SnGe3TeSe2S [Pm], 2 + 2 superlattice by rev-vdW-DF2 → S–neighbour distance averaged over the 3 closest atoms 2.548 Å, Te–neighbour distance averaged over the 3 closest atoms 2.830 Å